r²SCAN run on a-InGaZnO₄ (cooling rate 3 K/ps), In atom (neighbours O at 2.05, 2.08, 2.16, 2.19 and 2.29 Å; nearest metal In at 3.14 Å; 4.93 Å from the defect) at an O vacancy (charge +1; the missing O was bonded to 1 In, 1 Ga and 2 Zn; nearest metals Ga at 1.8 Å, Zn at 1.9 Å, In at 2.5 Å, Zn at 2.8 Å and Ga at 3.6 Å) (remark: a learned potential made the glass; it may ionize in a larger cell; this form is never the stable one in HSE06) finished: atomic s spin population ρs in the PAW sphere = 0.006 electrons, on-site p spin magnetisation within the PAW radius = 0.003 electrons, d-orbital spin population in the atom's PAW sphere = 0.000 electrons